LC-ωPBE run on ZnSnP2 [P-4m2] finished: theoretical bandgap = 5.75 eV; vs measured: ZnSnP2 (I-42d): band gap = 1.66 eV (298 K, direct)
r²SCAN-L run on TiMoCAs [P-6m2], on the lattice of TiNbCAs finished: electronic density of states near the Fermi level (within about 0.2 eV) = 0.462 states/eV per atom
DFT (r2SCAN) run on Hf2MnRh [P4/mmm], -0.8% uniaxial strain along [110] finished: lowest zone-center optical phonon frequency (negative if imaginary) = 84.35 cm^-1
DFT (PBEsol) run on Sc2TiS4 [Cmmm] finished: ρ(300 K) = 47.9 uOhm cm
SCAN run on Co2CuAl5 [Pm] finished: electronic density of states near the Fermi level (within about 0.2 eV) = 0.315 states/eV per atom
DD-RSH-CAM run on HfSiGe2O8 [Pmmm] finished: theoretical minimum direct band gap = 4.962 eV
PET-OMAD-S (machine-learned potential) run on ZrPtAl [P-62m] finished: cell volume per atom = 17.4 Å³/atom
DFT (r2SCAN) run on zinc-blende BAs, uniaxial strain ε = -0.8% along [110] finished: lowest zone-center optical phonon frequency (negative if imaginary) = 699.5 cm^-1